Computed values

compound; system; functional; remark; lower bound on log₁₀(r_TiN,ox/r_HfO₂) for oxidized TiN at 350 °C; upper estimate of the log10 relative uptake rate, surface-oxidized TiN versus HfO₂, at 350 °C
TiN(111) with a full O layer on the sites of the next N layer and one third of the O terminated by H, versus amorphous HfO₂ (6.7 OH/nm²); "initial uptake of tetrakis(dimethylamido)hafnium after the inhibitor butylphosphonic acid (100 Pa; a layer with a one-molecule gap in each cell wherever it stays), precursor at 10 Pa"; transition-state theory on optB88-vdW//r²SCAN+rVV10 (no better than guessing on published processes); "r2SCAN+rVV10 missed its lab check on sticking probabilities; first steps on ideal surfaces, not a film's selectivity; one patch of a glass that a learned potential made; the limits are for a further step that takes 1 s or no time; this approach missed its lab check on selectivity; uptake on HfO2 may be too high; uptake on oxidised TiN is rough"; 0.0; 1.7